Computed values

amorphous In-Zn mixed oxide with a molar In-to-Zn ratio of 1:2, 48 Zn atoms, defect-free, quenched sample 4 by LAK on r2SCAN geometries (remark: such values missed their lab check; a learned potential made the glass) => ⁶⁷Zn C_Q magnitude averaged over all sites 20.8 MHz, average absolute nuclear quadrupole coupling constant (C_Q) of ⁶⁷Zn for the 38 sites with 4-fold oxygen coordination 19.6 MHz, average absolute nuclear quadrupole coupling constant (C_Q) of ⁶⁷Zn for the 8 sites with 5-fold oxygen coordination 19.3 MHz
amorphous In-Zn mixed oxide with a molar In-to-Zn ratio of 5:1, 12 Zn atoms, defect-free, quenched sample 6 by LAK on r2SCAN geometries (remark: such values missed their lab check; a learned potential made the glass) => ⁶⁷Zn C_Q magnitude averaged over all sites 21.7 MHz, average absolute nuclear quadrupole coupling constant (C_Q) of ⁶⁷Zn for the 10 sites with 4-fold oxygen coordination 22.5 MHz